Si2H6 adsorption on Ru/Si-terminated CsCl-type RuSi(110) was studied in rev-vdW-DF2 (remark: an adsorbate has partly split), where its zero-point energy change on adsorption equals 0.03 eV, its net Bader charge on the adsorbate equals 0.30 e, its work function change on adsorption (one adsorbate per 0.97 nm²) equals -0.17 eV and its highest harmonic wavenumber of the adsorbate equals 2116 cm-1.

Within r2SCAN+rVV10 with HSE06 band edges, vanadium (V, which isn't a vacancy) on B's site in h-BN [P63/mmc] (in the growth that favours it most, with chemical potentials relative to the elements of -0.96 eV for V and -0.9 eV for B) (remark: not converged with the cell's size; an unsure finite-size correction; not checked against measurements) is found to have a formation energy with Fermi level at valence band top (charge +2) of 1.19 eV.

gaseous HfCl2(NMe2)2 (name: dichlorobis(dimethylamido)hafnium) was studied in binary-encounter-Bethe (BEB) theory on Hartree-Fock orbitals with an ωB97M-V threshold (remark: not checked against measurements; Hartree-Fock's electronic state may differ from DFT's), where its peak total electron-impact ionization cross section equals 24.8 Å² and its electron energy at the peak of the ionization cross section equals 75 eV.

the aqueous GeH2(SiH3)-SiH3 + H2F3⁻ reaction (Ge–Si cleavage, SiGe cluster model) (3 extra explicit H2O, [etchant] = 1 M, direct route, no adduct) was studied in LC-ωPBE-D3(BJ)/SMD//B3LYP-D4 (remark: this method missed its lab check; ωB97M-V's barriers for Ge and SiGe are far above those from measured etch rates), where its Gibbs energy barrier at 25 °C (largest rise from the reactants or any minimum reached first) equals 181.5 kJ/mol and its log10 of the Eyring rate per bond in s⁻¹ (25 °C, 1 mol/L of etchant) equals -19.0.

Within DD-r2SCAN, the H_i-O_i associate in beta-silicon nitride (total spin moment of 1 μB in the -2 charge state and 0 μB in the -3 charge state, with a metastable structure in the -3 charge state) (remark: one charge is never the lowest (negative U); the pair isn't bound at some charges; such values missed their lab check) is found to have a relaxation energy (charge -2, from the geometry of charge -3) of 2.09 eV, a Huang Rhys factor (charge -2, from the geometry of charge -3) of 42, an effective phonon energy (charge -2, along the -2/-3 configuration coordinate) of 47 meV, a relaxation energy (charge -3, from the geometry of charge -2) of 1.59 eV, a Huang Rhys factor (charge -3, from the geometry of charge -2) of 28 and an effective phonon energy (charge -3, along the -2/-3 configuration coordinate) of 51 meV.

Within transition-state theory on HSE06-D3(BJ)//r2SCAN+rVV10, the reaction [CO2]H* + RuO4 → [CO2]ORuO2(OH)* at a full inhibitor layer of HCOOH (bound by HCOOH + OH* → CHO2* + H2O; 1.4 per nm²), less one molecule per cell, on methylated amorphous SiO2 (a model of SiOCH), with 2.8 Si-CH3 and 1.4 OH per nm² (1.45 nm² cell, gas at 10 Pa) (remark: not checked against measurements; one patch of a glass that a learned potential made; the slab may have a lower form; with estimated vibrations) is found to have a Arrhenius activation energy of the reaction from the adsorbed state (250 °C) of 0.81 eV, a log10 of the rate constant of the reaction from the adsorbed state in s⁻¹ (250 °C) of 4.1, a log10 of the reverse rate constant in s⁻¹ (250 °C) of -15.3 and a log10 of the reaction probability per collision (250 °C) of -6.2.

the cleavage of the Si-N bond in Si(NH2)3-NHSiH3 (a Si3N4 model cluster) by aqueous F⁻ (microsolvated by 3 extra waters, 1 mol/L etchant, associative route) was studied in PBE0-D3(BJ)/SMD//B3LYP-D4 (remark: this method missed its lab check), where its Gibbs energy of the reactant complex relative to the separated reactants (25 °C) equals 20.4 kJ/mol, its Gibbs energy of the first transition state relative to the separated reactants (Si-F forms, 25 °C) equals 68.1 kJ/mol, its Gibbs energy of the first intermediate relative to the separated reactants (adduct, 25 °C) equals 46.7 kJ/mol, its Gibbs energy of the second transition state relative to the separated reactants (H transfer, 25 °C) equals 68.9 kJ/mol, its Gibbs energy of the second intermediate relative to the separated reactants (adduct, 25 °C) equals 71.7 kJ/mol and its Gibbs energy of the third transition state relative to the separated reactants (Si-N breaks, 25 °C) equals 85.6 kJ/mol.

Within scalar-relativistic r2SCAN, a single gas-phase pair of neutral C and Ti atoms (lowest electronic state found, interaction energy divided by the bare nuclear Coulomb repulsion) (remark: not checked against measurements; r2SCAN's free Ti atom has a configuration that isn't the lowest in CCSD(T)) is found to have a screening function (1.2 Å apart) of 0.00134, a screening function (1.3 Å apart) of -0.000666 and a screening function (1.4 Å apart) of -0.00201.

Bis(ethylbenzene)molybdenum adsorbed on a full inhibitor layer of ethanol (bound by EtOH → C2H5O* + ½ H2; 5.9 per nm²), less one molecule per cell, on bare Mo(110) surface (cell footprint 1.54 nm²) was studied in rev-vdW-DF2//r2SCAN+rVV10 (remark: not checked against measurements; the reference layer relaxed to a lower form), where its molecular adsorption energy (negative if bound) equals -0.63 eV.

Within DLPNO-CCSD(T)/CBS//B3LYP-D4 plus ωB97M-V/SMD solvation with no outer waters, [Hf(OH)6]²⁻(aq) + HF(aq) ⇌ [HfF(OH)5]²⁻(aq) + H2O (remark: not checked against measurements, and ωB97M-V/SMD's mean absolute error on binding constants is 8.1 log units) is found to have a log10 of the equilibrium constant at 25 °C of 13.7.

Within r2SCAN+rVV10, GaN:Sr,Zr (8.33 and 8.33 cat%, respectively), layered hexagonal structure with the layers fixed flat (cell and ions relaxed to zero stress, single Ga40Sr4Zr4N48 SQS cell) is found to have an effective coordination number of N of 3.4 and a mean bond length of N of 1.980 Å.

Within r2SCAN on r2SCAN+rVV10 geometries, Al_Hf at the 180° domain wall on (100) in polar orthorhombic HfO2 (space group Pca2_1) (with the tetragonal pattern reversed and the polar layers in register, charge -1, defect at (0, 0, 0) of the non-polar parent's cell, one defect per 51 Å² of wall, wall moving with oxygen crossing the cation plane) (remark: not checked against measurements) is found to have a barrier for the same area of wall without the defect of 0.090 eV.